When Ba2YPaO6 in Fm-3m is calculated with HSE06, the net spin moment is 0.00 Bohr magnetons per atom.
We ran PBE on NaNb2O4 in Pnnm and found that its net spin moment is 0.00 Bohr magnetons per atom.
When Mn2RuGa in F-43m is calculated with r2SCAN, the net spin moment is 0.00 Bohr magnetons per atom. As measured, Mn2RuGa (C1b, F-43m) has a saturation moment per atom of 0.1 μB (cubic film).
We ran r2SCAN on Ca6Y2O9 in P-31m and found that its net spin moment is 0.00 Bohr magnetons per atom.
When Cs2BiCl6 in Fm-3m is calculated with r2SCAN+U, the net spin moment is 0.00 Bohr magnetons per atom.
When CeNb3O9 in Ima2 is calculated with r2SCAN, the net spin moment is 0.00 Bohr magnetons per atom.
When MnScO3 in Cc is calculated with r2SCAN+U+rVV10, the net spin moment is 0.80 Bohr magnetons per atom.
We ran r2SCAN on LiBO2 in Cmc21 and found that its net spin moment is 0.00 Bohr magnetons per atom.
When KAlSi3O8 in Pna21 is calculated with r2SCAN0, the net spin moment is 0.00 Bohr magnetons per atom.
When ordered In1.5Al0.5F3 in Immm is calculated with r2SCAN, the net spin moment is 0.00 Bohr magnetons per atom.
When CaRu2Ge2 in I4/mmm is calculated with PBE, the net spin moment is 0.00 Bohr magnetons per atom.
When MgCo2NiB2 in P6222 is calculated with r2SCAN, the net spin moment is 0.00 Bohr magnetons per atom.